Q: What does r2SCAN+rVV10 give for monoclinic Ag2HgSnSe2S2 (C2, monoclinic)?
A: The mass per unit volume is 6.11 g/cc, the ΔE vs. competing phases is 29 meV/atom and the atomization energy per atom is 3.04 eV atom⁻¹.

Q: What does DFT (r2SCAN) give for SrTi(PO4)2 (C2/c)?
A: The mass per unit volume is 3.47 g/cc, the ΔE vs. competing phases is -11 meV/atom and the atomization energy per atom is 5.94 eV atom⁻¹.
In the lab, it shows a density of 3.492 g/cm³ (single crystal, 298 K, X-ray density, single-crystal X-ray diffraction).

Q: What does DFT (r2SCAN) give for Gd2GaSn (Amm2)?
A: The mass per unit volume is 7.91 g/cc, the ΔE vs. competing phases is 11 meV/atom, the atomization energy per atom is 4.33 eV atom⁻¹ and the N(E_F) is 0.39 per eV per atom.

Task: estimate the DFT (r2SCAN) result for KTbPdO3 (C2/m).
Answer: mass per unit volume 6.57 g/cc and ΔE vs. competing phases 15 meV/atom

Task: estimate the DFT (r2SCAN) result for monoclinic tungsten ruthenium silicide WRu3Si2 (P2_1/m, monoclinic).
Answer: mass per unit volume 11.07 g/cc, ΔE vs. competing phases 127 meV/atom, atomization energy per atom 6.37 eV atom⁻¹ and N(E_F) 0.46 per eV per atom

Q: What does DFT (r2SCAN) give for monoclinic thorium nickel silicide ThNi3Si2 (C2/m, monoclinic)?
A: The mass per unit volume is 8.70 g/cc, the ΔE vs. competing phases is 31 meV/atom, the atomization energy per atom is 5.61 eV atom⁻¹ and the N(E_F) is 0.55 per eV per atom.

Task: estimate the r2SCAN+rVV10 result for CaAsS3 (P21/c).
Answer: mass per unit volume 3.06 g/cc, ΔE vs. competing phases 48 meV/atom and atomization energy per atom 3.93 eV atom⁻¹

Q: What does r2SCAN+U give for orthorhombic barium cerium manganese oxide Ba2CeMnO5 (Imma, orthorhombic)?
A: The mass per unit volume is 5.88 g/cc and the ΔE vs. competing phases is 10 meV/atom.

Task: estimate the DFT (r2SCAN) result for Gd3ScO6 (Ia-3).
Answer: mass per unit volume 6.90 g/cc and atomization energy per atom 7.03 eV atom⁻¹

Task: estimate the revTPSS result for tetragonal Dy-Cu-Al compound DyCuAl3 (I4mm, tetragonal).
Answer: mass per unit volume 5.75 g/cc and N(E_F) 0.25 per eV per atom

Q: What does DFT (r2SCAN) give for rhombohedral scandium titanium tungsten boride Sc8Ti9WB36 (R-3m, rhombohedral)?
A: The mass per unit volume is 4.60 g/cc, the ΔE vs. competing phases is 4 meV/atom, the atomization energy per atom is 6.65 eV atom⁻¹ and the N(E_F) is 0.21 per eV per atom.

Q: What does DFT (r2SCAN) give for monoclinic Ti-W compound Ti3W (P2_1/m, monoclinic)?
A: The mass per unit volume is 8.09 g/cc, the ΔE vs. competing phases is 69 meV/atom, the atomization energy per atom is 5.46 eV atom⁻¹ and the N(E_F) is 1.42 per eV per atom.

Task: estimate the DFT (r2SCAN) result for cubic Y-Ni-Bi compound Y12Ni6Bi (Im-3, cubic).
Answer: mass per unit volume 5.79 g/cc, ΔE vs. competing phases -8 meV/atom, atomization energy per atom 4.58 eV atom⁻¹ and N(E_F) 0.87 per eV per atom

Q: What does r2SCAN+rVV10 give for rhombohedral nickel bismuth selenide Ni3Bi2Se2 (R-3m, rhombohedral)?
A: The mass per unit volume is 9.58 g/cc, the atomization energy per atom is 3.78 eV atom⁻¹ and the N(E_F) is 0.422 per eV per atom.
In experiments on Ni3Bi2Se2 (Bi2Ni3S2 type (parkerite), C2/m), the density is 9.21 g/cm³ (single crystal, X-ray density, X-ray diffraction).

Q: What does DFT (r2SCAN) give for rutile stannic oxide?
A: The mass per unit volume is 6.89 g/cc, the ΔE vs. competing phases is -510 meV/atom and the atomization energy per atom is 4.81 eV atom⁻¹.
In the lab, it shows a density of 6.95 g/cm³ (cassiterite, single crystal) and a cohesive energy of 330 kcal/mol (atomization energy per formula unit).

Q: What does DFT (r2SCAN) give for InGa2AlO6 (Pna21)?
A: The mass per unit volume is 5.87 g/cc and the atomization energy per atom is 5.16 eV atom⁻¹.

Task: estimate the DFT (r2SCAN) result for monoclinic niobium beryllium silicide Nb2BeSi (P2_1/m, monoclinic).
Answer: mass per unit volume 6.47 g/cc, ΔE vs. competing phases 131 meV/atom, atomization energy per atom 5.84 eV atom⁻¹ and N(E_F) 0.28 per eV per atom

Q: What does r2SCAN+rVV10 give for tetragonal lanthanum bismuth nitride La2BiN (P4/nmm, tetragonal)?
A: The mass per unit volume is 7.57 g/cc, the ΔE vs. competing phases is -47 meV/atom, the atomization energy per atom is 5.47 eV atom⁻¹ and the N(E_F) is 0.06 per eV per atom.

Q: What does r2SCAN+rVV10 give for tetragonal sodium lanthanum silver telluride NaLa2Ag3Te8 (P4mm, tetragonal)?
A: The mass per unit volume is 6.78 g/cc, the ΔE vs. competing phases is 18 meV/atom, the atomization energy per atom is 3.65 eV atom⁻¹ and the N(E_F) is 0.21 per eV per atom.

Task: estimate the DFT (r2SCAN) result for orthorhombic Dy-Y-Ni compound DyY2Ni (Pnma, orthorhombic).
Answer: mass per unit volume 6.28 g/cc, ΔE vs. competing phases 2 meV/atom and N(E_F) 0.94 per eV per atom

Task: estimate the DFT (r2SCAN) result for orthorhombic Al2GeO5 (Pnnm, orthorhombic).
Answer: mass per unit volume 3.79 g/cc, ΔE vs. competing phases 22 meV/atom and atomization energy per atom 5.90 eV atom⁻¹

Q: What does DFT (r2SCAN) give for cubic silver palladium selenide AgPd5Se8 (F-43m, cubic)?
A: The mass per unit volume is 7.00 g/cc, the ΔE vs. competing phases is 35 meV/atom, the atomization energy per atom is 3.41 eV atom⁻¹ and the N(E_F) is 0.45 per eV per atom.

Task: estimate the r2SCAN+U result for monoclinic rubidium iron titanium oxide RbFeTi3O8 (Cm, monoclinic).
Answer: mass per unit volume 4.41 g/cc and ΔE vs. competing phases 14 meV/atom

Task: estimate the DFT (r2SCAN) result for monoclinic Ca-Ce-Pt compound Ca3CePt4 (Pm, monoclinic).
Answer: mass per unit volume 9.36 g/cc, ΔE vs. competing phases -9 meV/atom, atomization energy per atom 5.17 eV atom⁻¹ and N(E_F) 0.45 per eV per atom